Simulation summary

With PET-MAD-S 1.6 (machine-learned potential), we obtain for cubic Fr<sub>2</sub>TaCl<sub>6</sub> (space group Fm-3m) a volume per atom of 31 Å^3/atom.